{"formula": "ordered ZnS0.5Te0.5", "sg": "P3m1", "case": "(11-20) surface, 4.0 Å thick", "xc": "DFT-HSE06", "ionization potential (IP) [eV]": 6.5}
{"formula": "zinc-blende GaP", "sg": "F-43m", "case": "(110) surface, 5.8 Å film", "xc": "DFT-PBEsol", "surface energy γ [J/m^2]": 0.9, "experiment": "surface energy 1.9 J/m² (zinc-blende, (110) face)"}
{"formula": "CuCl (copper chloride)", "case": "(110)-oriented film, t ≈ 9 Å, outermost Cl atoms replaced with F", "xc": "DFT-HSE06", "electron affinity χ [eV]": 3.9}
{"formula": "C1 Cs1 N1 S1", "sg": "Pnma", "case": "(100) surface, 4.0 Å thick", "xc": "PBE0@PBE", "calculated lowest direct band-gap energy E_dir [eV]": 5.905}